{"formula": "rearranged form of amorphous InGaZnO4 with OH, after replacing 1.7 OH per nm² by F", "case": "reaction OH(surface) + 1/2 F2(g) → F(surface) + 1/2 O2(g) + 1/2 H2(g), 1.16 nm² cell", "xc": "rev-vdW-DF2//r²SCAN+rVV10", "remark": "not checked against measurements; one patch of a glass that a learned potential made", "mean reaction energy between zero coverage and this coverage [eV]": -0.65}
{"formula": "baddeleyite-type HfO₂", "case": "rhodium at the hafnium position (Rh_Hf), total magnetization (μB): 1 for q = 0, 0 for q = -1", "xc": "DD-r²SCAN", "(0/−1) CTL above the VBM [eV]": 2.19, "(0/−1) CTL below the CBM [eV]": 4.39}
{"formula": "polar orthorhombic (Pca21) Hf0.5Zr0.5O2 with Ga on 3.12% of the cation sites and F on 1.56% of the anion sites", "case": "stress-free, one quasi-random Zr16Hf15GaO63F cell, uniform polarization reversal through the tetragonal structure", "xc": "r²SCAN+rVV10", "mean anion travel with respect to the cation sublattice [Å]": 0.547, "path-averaged effective charge of an anion [e]": -1.93}
{"formula": "amorphous WO₃ with 4.1 OH/nm² (model of the native oxide on W)", "case": "reaction O-H* + SiMe3(NMe2) → O-SiMe3* + HNMe2 (SiMe3(NMe2) = (dimethylamino)trimethylsilane), 1.46 nm² periodic slab model", "xc": "r²SCAN+rVV10", "remark": "one patch of a glass that a learned potential made", "product-state length of the newly formed Si–O bond [Å]": 1.70}